First-principles data

compound  system  functional  remark  result
bare Ru(0001) surface  surface Ru atom (bonded to 9 Ru, and to Ru of the adsorbate; level with the adsorbate-free surface's top heavy atom) beside the adsorbed product of the step RuO4 → RuO3* + O*, adsorption density 0.99 nm⁻²  r2SCAN ΔSCF on r2SCAN+rVV10 geometries  its lab check passed, but had no case like this; the product may have lower forms  Ru 3d5/2 core-level binding energy relative to EF (calibrated against one experimental peak) 279.72 eV; ruthenium 3d5/2 core-electron binding energy shift (ΔCEBE) from the same level in the substrate -0.27 eV; Ru 3d5/2 XPS shift due to initial-state effects, measured from the substrate's own peak -0.20 eV; relaxation contribution to the Ru 3d5/2 chemical shift with respect to the substrate peak -0.07 eV
clean RuAl(110) slab  surface Ru atom (bonded to H, 6 Al and 4 Ru; 0.1 Å above the adsorbate-free surface's top heavy atom; one of 2 alike) beside adsorbed atomic H, adsorption density 1.00 nm⁻²  PBEsol ΔSCF on r2SCAN+rVV10 geometries  its lab check passed, but had no case like this; its calibration, in a metal, may not carry over  Ru 3d5/2 core-level binding energy relative to EF (calibrated against one experimental peak) 278.64 eV
HfO2(-111) (monoclinic, hydroxylated, 2.3 terminal OH nm⁻² + 2.3 bridging OH nm⁻²)  Ru atom (bonded to 7 C) of intact adsorbed tricarbonyl(1,3-cyclohexadiene)ruthenium, adsorption density 0.76 nm⁻²  PBEsol ΔSCF on r2SCAN+rVV10 geometries  its lab check passed, but had no case like this; its calibration, in a metal, may not carry over; less sure for a transition metal in a compound  Ru 3d5/2 core-electron binding energy (CEBE) from the adsorbate-free substrate's vacuum level on a scale anchored to one measured line 286.99 eV
amorphous SiO2 with 2.1 OSiMe3 and 2.1 OH per nm²  Ru atom (in O4Ru; bonded to 4 O) of reacted RuO4 (turned into CH3O4Ru (with CH3 from the slab, on Si)), adsorption density 0.69 nm⁻²  HSE06 ΔSCF on r2SCAN+rVV10 geometries  its lab check passed, but had no case like this; one small patch, and a learned potential made the glass; the surface is metastable, as it has a lower form; its calibration, in a metal, may not carry over; other products may be lower; less sure, as electrons probably drifted into a level that the hole pulls down; functionals disagree widely; less sure for a transition metal in a compound  Ru 3d5/2 core-electron binding energy (CEBE) from the adsorbate-free substrate's vacuum level on a scale anchored to one measured line 291.35 eV
bare Pt(111) surface  Ru atom (in C10H9Ru; bonded to 10 C, and to Pt of the surface) of the adsorbed product of the step RuCp2 → C10H9Ru* + H* (RuCp2 dissociates at a C-H bond of a ring), adsorption density 0.94 nm⁻²  PBEsol ΔSCF on r2SCAN+rVV10 geometries  its lab check passed, but had no case like this; the program warned about the relaxation's electronic state; its calibration, in a metal, may not carry over; the product may have lower forms; less sure for a transition metal in a compound  Ru 3d5/2 core-level binding energy relative to EF (calibrated against one experimental peak) 280.34 eV
hydroxylated α-Al2O3(0001) (15.3 bridging OH/nm²)  Ru atom (in C8H10O2Ru; bonded to 6 C, and to O of the surface) of the adsorbed product of the step Ru(dmbd)(CO)3 → Ru(dmbd)(CO)2* + CO (dmbd = 2,3-dimethylbutadiene), adsorption density 0.73 nm⁻²  PBEsol ΔSCF on r2SCAN+rVV10 geometries  its lab check passed, but had no case like this; its calibration, in a metal, may not carry over; the product may have lower forms; less sure for a transition metal in a compound  Ru 3d5/2 core-electron binding energy (CEBE) from the adsorbate-free substrate's vacuum level on a scale anchored to one measured line 285.63 eV